DFT results

## shorted metal-ferroelectric-metal structure of Pca2_1 Hf0.5Zr0.5O2(001) with Mo(110) as top and bottom electrodes, 8 cation planes thick, ordered alloy, bcc Mo strained to fit the film, single domain, polarization counted from cubic fluorite, with Ge in place of all the outermost cations at its top interface, polarized away from the top interface, at the interface that the polarization points away from
r2SCAN+rVV10 results
remark: not checked against measurements; an interface reacted; the film became distorted at an interface; the film reconstructed here
areal density of contacts from the film's O to the electrode's Mo: 22.7 per nm²
shortest length of contacts from the film's O to the electrode's Mo: 1.98 Å
mean length of contacts from the film's O to the electrode's Mo: 2.07 Å
areal density of contacts from the film's Ge to the electrode's Mo: 16.4 per nm²
shortest length of contacts from the film's Ge to the electrode's Mo: 2.58 Å
mean length of contacts from the film's Ge to the electrode's Mo: 2.91 Å